Calculations on the reaction O2* → 2 O* on Ru(10-15) precovered with 2.4 Me-amd per nm² (1.69 nm² cell, Me-amd: N,N'-dimethylacetamidinate) with harmonic transition-state theory on r2SCAN+rVV10//rev-vdW-DF2 (remark: the same calculation in rev-vdW-DF2 missed its lab check on clean surfaces' barriers; any barrier to entering the layer is left out) yield a log10 of the reactive sticking coefficient at 300 °C, neglecting site blocking by the layer of 0.0.
With harmonic transition-state theory on optB88-vdW//rev-vdW-DF2, we obtain for the loss of one O atom from adsorbed HCOOH to the Mo(110) surface, leaving CHOH* and O*, at a C6H6 precoverage of 1.7 per nm² (slab cell with a surface area of 1.75 nm²) (remark: the same calculation in rev-vdW-DF2 missed its lab check on clean surfaces' barriers; the barrier may be too high, as the path starts above the reactants' lowest state; any barrier to entering the layer is left out) a log10 of the reactive sticking coefficient at 300 °C, neglecting site blocking by the layer of 0.0.
With harmonic transition-state theory on optB88-vdW//rev-vdW-DF2, we obtain for the reaction Ni(iPr-dad)2* → Ni(CH3CH(CH3)NCHCHNC(CH3)CH3)(iPr-dad)* + H* on Ni/Si-terminated NiSi(111) precovered with 1.3 N(CH3)2 per nm² (1.54 nm² cell, iPr-dad: 1,4-diisopropyl-1,4-diazabutadiene) (remark: the same calculation in rev-vdW-DF2 missed its lab check on clean surfaces' barriers; any barrier to entering the layer is left out; may be too fast, as any rise to the separated fragments isn't counted) a log10 of the reactive sticking coefficient at 300 °C, neglecting site blocking by the layer of 0.0.
With harmonic transition-state theory on optB88-vdW//rev-vdW-DF2, we obtain for the elementary step SiH2I2* → SiH2I* + I* on Si-terminated MoSi2(112) (tetragonal phase) at an initial I* coverage of 5.6 nm⁻² (slab cell with a surface area of 1.24 nm²) (remark: the same calculation in rev-vdW-DF2 missed its lab check on clean surfaces' barriers; the barrier may be far too high, as the path may not begin at the reactant's lowest pose; the surface itself rearranges; the layer rearranges into a higher form than its reference, and a lower one may exist; the search may have missed a lower arrangement of the layer) a log10 of the reactive sticking coefficient at 300 °C, neglecting site blocking by the layer of -11.5.
With harmonic transition-state theory on RPBE//rev-vdW-DF2, we obtain for the reaction (CH3)3CNH2* → CH3C(CH2)(CH3)NH2* + H* on Rh(111) precovered with 1.9 (Cp) per nm² (1.57 nm² cell) (remark: any barrier to entering the layer is left out; may be too fast, as any rise to the separated fragments isn't counted) a log10 of the reactive sticking coefficient at 300 °C, neglecting site blocking by the layer of -14.7.
Calculations on HCOOH* → HCOO* + H* on Ir(111) at a MeCp precoverage of 1.9 nm⁻² (slab cell with a surface area of 1.61 nm²) with harmonic transition-state theory on optB88-vdW//rev-vdW-DF2 (remark: the same calculation in rev-vdW-DF2 missed its lab check on clean surfaces' barriers; any barrier to entering the layer is left out) yield a log10 of the reactive sticking coefficient at 300 °C, neglecting site blocking by the layer of 0.0.
Calculations on the reaction Si2Cl6* → SiCl2SiCl3* + Cl* on Co/Si-terminated CoSi(100) precovered with 2.6 CH2CHCH2 per nm² (1.17 nm² cell) with harmonic transition-state theory on r2SCAN+rVV10//rev-vdW-DF2 (remark: the same calculation in rev-vdW-DF2 missed its lab check on clean surfaces' barriers; the slab's lower magnetic state isn't used; may be too fast, as any rise to the separated fragments isn't counted) yield a log10 of the reactive sticking coefficient at 300 °C, neglecting site blocking by the layer of 0.0.
Calculations on the reaction SiCl3OH* → SiCl2OH* + Cl* on Si-terminated Mo3Si(110) precovered with 11.8 O per nm² (1.35 nm² cell) with harmonic transition-state theory on optB88-vdW//rev-vdW-DF2 (remark: the same calculation in rev-vdW-DF2 missed its lab check on clean surfaces' barriers; the layer has a lower arrangement that the search missed; the surface itself rearranges) yield a log10 of the reactive sticking coefficient at 300 °C, neglecting site blocking by the layer of -6.9.
Calculations on the reaction AlH(CH3)2* → AlH(CH3)* + CH3* on Al/Ni-terminated NiAl(110) precovered with 2.4 dmap per nm² (1.64 nm² cell, dmap: 1-dimethylamino-2-propoxide) with harmonic transition-state theory on RPBE//rev-vdW-DF2 (remark: the layer has a lower arrangement that the search missed; any barrier to entering the layer is left out) yield a log10 of the reactive sticking coefficient at 300 °C, neglecting site blocking by the layer of -4.3.
With harmonic transition-state theory on RPBE//rev-vdW-DF2, we obtain for the reaction Al(N(CH3)2)3* → Al(N(CH3)2)2* + N(CH3)2* on Al-terminated θ-CuAl2(001) precovered with 2.2 Me-amd per nm² (1.83 nm² cell, Me-amd: N,N'-dimethylacetamidinate) (remark: the layer has a lower arrangement that the search missed; the layer rearranges into a higher form than its reference, and a lower one may exist; any barrier to entering the layer is left out; may be too fast, as any rise to the separated fragments isn't counted) a log10 of the reactive sticking coefficient at 300 °C, neglecting site blocking by the layer of -28.5.